hydroxylated α-Al<sub>2</sub>O<sub>3</sub>(0001) termination with 15.3 μ-OH/nm², C atom (in C4H10AlO; bonded to 3 H and Al) of the adsorbed product of the step O-H* + AlMe2(OiPr) → O-AlMe(OiPr)* + CH4, adsorption density 0.73 nm⁻²; HSE06 ΔSCF on r²SCAN+rVV10 geometries (remark: its lab check passed, but had no case like this; the product may have lower forms); core-level C 1s binding energy (from the vacuum level of the adsorbate-free surface, calibrated to one measured line): 287.47 eV
an extra Sn atom in fluorosilicate glass (SiOF) with 7% F, charge 0, mean over cells' lowest sites; r²SCAN (remark: this method missed its lab check; the glass is a bond-switching model); distance from Sn to its nearest atom: 2.03 Å
baddeleyite (ZrO<sub>2</sub>), interstitial As (As<sub>i</sub>); r²SCAN with HSE06 band edges (remark: a lower state may be missing; such peaks were too low in GaN); emission peak if radiative (hole capture at charge -3): 2.92 eV
CaF2-type NiSi<sub>2</sub>, Si-on-Ni antisite defect (Si<sub>Ni</sub>); r²SCAN (remark: not checked against measurements); isotropic principal value of the elastic dipole (positive if it expands the crystal): 9.7 eV